Simulation summary

Q: What does DFT-r2SCAN give for Mg3Cd2S3Se2 (R3m, #160)?
A: The formation energy is -1.27 eV/atom.

Q: What does DFT-r2SCAN give for Bi2AsSeS (C2/m, #12)?
A: The formation energy is -0.29 eV/atom.